Ag3Cu (P4/nmm), (100) surface, 5.7 Å film
functional: hybrid DFT (HSE06)
remark: doubtful: it includes the strain energy of another functional's geometry
specific surface energy: 0.97 J/m²

Hf2Pt2AlSb (Fdd2), Y substituting for Hf, 1 in 8
functional: DFT (PBEsol)
theoretical maximum bandgap in the neighbourhood of the Fermi energy: 0.933 eV
theoretical E_LUMO − E_HOMO: 0.000 eV

tetragonal BaCu₂P₂ (100) (I4/mmm), 7.9 Å thin film
functional: DFT (PBEsol)
specific surface energy: 0.79 J/m²

trigonal Sn₂WMoS₈ (P3m1)
functional: vdW-DF-cx
theoretical E_LUMO − E_HOMO: 0.000 eV